## bare (010) surface of NiSi (space group Pnma, b < a and b < c), surface Ni atom (bonded to 6 Si, and to Nb of the adsorbate; 1.3 Å below the adsorbate-free surface's top heavy atom; one of 2 alike) beside reacted NbCl5 (split into Cl3Nb (on Ni and Si), Cl (on Si) and Cl (on Ni and Si)), adsorbate coverage of 0.89 per nm²
r2SCAN ΔSCF on r2SCAN+rVV10 geometries results
remark: its lab check passed, but had no case like this; the thin slab distorts; the surface is metastable, as it has a lower form; other products may be lower
XPS chemical shift of Ni 2p3/2 from the substrate component: -0.60 eV
initial-state term of ΔEB(Ni 2p3/2) relative to the substrate line: -0.44 eV
final-state (screening) contribution to the Ni 2p3/2 binding energy shift from the substrate line: -0.16 eV